First-principles data

In1 Nb3 (space group P4/mmm, No. 123); LAK (remark: doubtful: it includes the strain energy of another functional's geometry); energy of formation -0.06 eV per atom
ordered Ga0.75Al0.25P (space group R3m, No. 160); DFT (r2SCAN); calculated smallest direct gap 2.172 eV